Calculated properties

Compound; Space group; Case; Theory; Result
V4Fe4CO; Pmmm; on the lattice of Mn4Fe4CO; DFT-PBEsol; "mean distance to the nearest neighbour 2.036 Å; mean distance from the V site to its 2 nearest neighbours 1.887 Å"
Au7In3Sn2Bi3; P3m1; -1.5% biaxial strain in the (0001) plane, other dimensions held; DFT-PBE; "mean distance to the nearest neighbour 2.870 Å; shortest distance from Au to its first shell of neighbours 2.775 Å; longest distance from Au to its first shell of neighbours 3.380 Å"
SnS; Fm-3m; on the lattice of SnSe; DFT (r2SCAN); "mean distance to the nearest neighbour 3.008 Å; mean distance from the S site to its 6 nearest neighbours 3.008 Å"
cubic Ag2O; Pn-3m; -2.4% biaxial strain in the (001) plane, other dimensions held; DFT-PBE; "mean distance to the nearest neighbour 2.052 Å; shortest distance from Ag to its first shell of neighbours 2.052 Å; longest distance from Ag to its first shell of neighbours 2.052 Å"
Li3PO4; Pmn21; on the lattice of Li3VO4; DFT-PBEsol; "mean distance to the nearest neighbour 1.716 Å; mean distance from the P site to its 4 nearest neighbours 1.563 Å"
WMo3Se8; Imm2; +1.6% biaxial strain in the (010) plane, other dimensions held; PBE+D3(BJ); "mean distance to the nearest neighbour 2.540 Å; shortest distance from W to its first shell of neighbours 2.539 Å; longest distance from W to its first shell of neighbours 2.545 Å"
Sn4Se5S3; Cm; +1% uniaxial strain along [100], other dimensions held; DFT-PBE; "mean distance to the nearest neighbour 2.673 Å; shortest distance from Sn to its first shell of neighbours 2.618 Å; longest distance from Sn to its first shell of neighbours 2.752 Å"
ZrSnO4; -; atomically thin sheet; DFT (LDA); "mean distance to the nearest neighbour 2.085 Å; height between the outermost atoms 1.944 Å; lattice constant a 3.208 Å; lattice constant b 5.604 Å; mean distance from the O site to its 3 nearest neighbours 2.094 Å"
Bi2ScIn3Sb2Te12; -; sheet, -1.5% biaxial strain in its plane; DFT-PBE; "mean distance to the nearest neighbour 2.951 Å; height between the outermost atoms 7.442 Å; shortest distance from In to its first shell of neighbours 2.900 Å; longest distance from In to its first shell of neighbours 3.237 Å"
BN; Fmm2; -3% uniaxial strain along [010], other dimensions held; rev-vdW-DF2; "mean distance to the nearest neighbour 1.450 Å; shortest distance from N to its first shell of neighbours 1.450 Å; longest distance from N to its first shell of neighbours 1.450 Å"
α-Si3N4; -; +3% biaxial strain in the (0001) plane, other dimensions held; DFT-PBEsol; "mean distance to the nearest neighbour 1.766 Å; shortest distance from Si to its first shell of neighbours 1.759 Å; longest distance from Si to its first shell of neighbours 1.789 Å"
ordered Sn0.1Si0.9; R3m; on the lattice of GeSi9; DFT (r2SCAN); "mean distance to the nearest neighbour 2.331 Å; mean distance from the Sn site to its 4 nearest neighbours 2.482 Å"
NiAg2Al5; Pmm2; +2.4% biaxial strain in the (001) plane, other dimensions held; DFT-PBEsol; "mean distance to the nearest neighbour 2.590 Å; shortest distance from Ag to its first shell of neighbours 2.502 Å; longest distance from Ag to its first shell of neighbours 3.060 Å"
ZrSi2N4; Pm; +2% uniaxial strain along [100], other dimensions held; DFT-PBE; "mean distance to the nearest neighbour 1.809 Å; shortest distance from Si to its first shell of neighbours 1.710 Å; longest distance from Si to its first shell of neighbours 1.861 Å"
TiSi3O8; Cmmm; on the lattice of SnSi3O8; DFT-PBEsol; "mean distance to the nearest neighbour 1.819 Å; mean distance from the Ti site to its 6 nearest neighbours 1.951 Å"
CrPt2B3; Amm2; on the lattice of CrNi2B3; DFT-PBEsol; "mean distance to the nearest neighbour 1.915 Å; mean distance from the Pt site to its 7 nearest neighbours 2.171 Å"
Ge2SbGaTe5; P3m1; -2.4% biaxial strain in the (0001) plane, other dimensions held; rev-vdW-DF2; "mean distance to the nearest neighbour 2.893 Å; shortest distance from Te to its first shell of neighbours 2.753 Å; longest distance from Te to its first shell of neighbours 3.154 Å"
TiSiC2; P3m1; on the lattice of NbSiC2; DFT (r2SCAN); "mean distance to the nearest neighbour 1.970 Å; mean distance from the Ti site to its 4 nearest neighbours 2.045 Å"
BaAl2HfO6; Imm2; on the lattice of SrAl2HfO6; DFT-PBE; "mean distance to the nearest neighbour 1.972 Å; mean distance from the Ba site to its 5 nearest neighbours 2.549 Å"
Ba2TiRuO6; I4/mmm; on the lattice of Sr2TiRuO6; DFT (r2SCAN); "mean distance to the nearest neighbour 2.113 Å; mean distance from the Ba site to its 12 nearest neighbours 2.772 Å"
Al5InTe3Se3; -; atomically thin sheet, +2% biaxial strain in its plane; DFT (r2SCAN); "mean distance to the nearest neighbour 2.554 Å; height between the outermost atoms 5.143 Å; shortest distance from Te to its first shell of neighbours 2.663 Å; longest distance from Te to its first shell of neighbours 2.707 Å"
Li2TaO2; C2/m; on the lattice of Li2VO2; DFT-PBEsol; "mean distance to the nearest neighbour 1.906 Å; mean distance from the Ta site to its 6 nearest neighbours 2.275 Å"
CuAlCr4S8; F-43m; +1.5% biaxial strain in the (001) plane, other dimensions held; DFT-PBE; "mean distance to the nearest neighbour 2.345 Å; shortest distance from S to its first shell of neighbours 2.320 Å; longest distance from S to its first shell of neighbours 2.484 Å"
ordered In0.5Ga0.5As; R3m; on the lattice of InGaSb2; DFT-PBE; "mean distance to the nearest neighbour 2.729 Å; mean distance from the As site to its 4 nearest neighbours 2.787 Å"